Task: estimate the r²SCAN result for diffusion of the W vacancy along the (114)[1-10] symmetric tilt grain boundary in C11b WSi2 (remark: not checked against measurements).
Answer: segregation energy from the same defect in bulk WSi2 (negative if bound) -1.48 eV